Calculated properties

Within r²SCAN+D3(BJ), Ca4AsS2Cl (I4/mmm) is found to have a ΔH_f of -2.27 eV per atom.

Experimentally, AlPO4 (hexagonal, P3121) has a formation enthalpy of -1734 kJ/mol, or -2.995 eV/atom (298.15 K). Within RPA@r²SCAN, beta-cristobalite AlPO4 (F-43m) is found to have a ΔH_f of -2.83 eV per atom.

Within PET-OMAD-S (machine-learned potential), CaMgAgAuZn (No. 20) is found to have a ΔH_f of -0.39 eV per atom.

Within RPA@r²SCAN, CsRb2I3 (No. 164) is found to have a ΔH_f of -1.89 eV per atom.

K5Li3O4 (No. 215) was studied in DFT-LDA (remark: doubtful: it includes the strain energy of another functional's geometry), where its ΔH_f equals -1.26 eV per atom.

Within DFT (PBEsol), Hf2GaGe3 (No. 166) is found to have a ΔH_f of -0.07 eV per atom.

Within r²SCAN+rVV10, FrRbCuAgTe2 (No. 12) is found to have a ΔH_f of -0.69 eV per atom.

Within HSE06 hybrid DFT, GaZrCN (No. 160) is found to have a ΔH_f of -0.42 eV per atom.

Within HSE06 hybrid DFT, Sb2GeS (I-42d) is found to have a ΔH_f of 0.38 eV per atom.

Within PET-OMat-S (machine-learned potential), TaCoSi (No. 216) is found to have a ΔH_f of -0.60 eV per atom.

chalcopyrite MgGeAs2 was studied in DFT (PBEsol), where its ΔH_f equals -0.23 eV per atom.

Sc2HfS4 (No. 65) was studied in SG4, where its ΔH_f equals -1.85 eV per atom.

Within PET-OMat-S+D3(BJ) (machine-learned potential), Cs2La2ZnCdTe6 (No. 38) is found to have a ΔH_f of -1.12 eV per atom.

Within DFT-LDA, InGa5PBi5 (No. 25) (remark: doubtful: it includes the strain energy of another functional's geometry) is found to have a ΔH_f of 0.05 eV per atom.

BaNi4O8 (R-3m) was studied in DFT-LDA, where its ΔH_f equals -1.55 eV per atom.

Within DFT-LDA, BaCaTe2 (No. 166) (remark: doubtful: it includes the strain energy of another functional's geometry) is found to have a ΔH_f of -1.69 eV per atom.

Within r²SCAN+SOC, Zr4AuAlN2 (No. 187) is found to have a ΔH_f of -1.22 eV per atom.

Ti6TaMoGe4 (No. 12) was studied in LAK (remark: doubtful: it includes the strain energy of another functional's geometry), where its ΔH_f equals -0.43 eV per atom.

Within AM05, In5PSb4 (No. 82) is found to have a ΔH_f of -0.11 eV per atom.

RbBiS2 (No. 166) was studied in WC, where its ΔH_f equals -0.82 eV per atom.

Within DFT (PBEsol), SrBi2O6 (No. 162) is found to have a ΔH_f of -1.43 eV per atom.

YPdAu4 (No. 160) was studied in r²SCAN-L (remark: doubtful: it includes the strain energy of another functional's geometry), where its ΔH_f equals -0.51 eV per atom.

Within TM, NaCu2VSe4 (P-42m) is found to have a ΔH_f of -0.55 eV per atom.

Ga5PAsSb3 (No. 160) was studied in PET-OMat-S (machine-learned potential), where its ΔH_f equals -0.18 eV per atom.